Calculated properties

* Hf2Ni4ZnAl(10-10) surface [P-3m1], t_film = 3.5 Å: DFT (PBEsol) (remark: doubtful) DOS near E_F (about ±0.2 eV) 0.894 states/eV per atom